Simulation summary

| crystal | space group | system | functional | remark | result |
|---|---|---|---|---|---|
| HfMoNi6 | P-6m2 | - | r²SCAN | - | E_f -0.24 eV atom⁻¹ |
| Y2SnSe4 | C2/m | - | mBJ | - | harmonic average of the effective mass of holes over crystal directions 0.560 mₑ |
| ReFeB2 | No. 38 | - | MACE-MPA-0 (machine-learned potential) | - | average volume per atom 9.1 Å3/atom |
| Cs2Li4BiSb | No. 25 | - | PBEsol | doubtful | harmonic average of the effective mass of holes over crystal directions 0.281 mₑ |
| ScBi2S4Br | C2/m | - | HSE06 | - | average volume per atom 25.7 Å3/atom |
| MnRuNiAl | F-43m | +0.75% uniaxial strain along [001] | HSE06 | - | N(E) within ~0.2 eV of E_F 0.351 states/eV per atom; spin polarization P close to the Fermi level 26.18 %; largest atomic spin magnetic moment 3.990 μB; energy relative to the unstrained structure 0.431 meV atom⁻¹; σ (uniaxial, tension positive) 1.411 GPa |
| Ni2AgSn2 | No. 156 | - | PBEsol | - | resistivity–mean free path product in the basal plane 12.08 10⁻¹⁶ Ω m²; c-axis resistivity–mean free path product 21.05 10⁻¹⁶ Ω m²; VRH Poisson's ratio 0.324; longitudinal wave velocity of the polycrystalline aggregate 4.558 km/s; shear sound speed (polycrystalline) 2.327 km/s; Debye temperature (elastic) 304.1 K |
| ordered InP0.5Sb0.5 | No. 12 | - | HISS | - | N(E) within ~0.4 eV of E_F 0.351 states/eV per atom |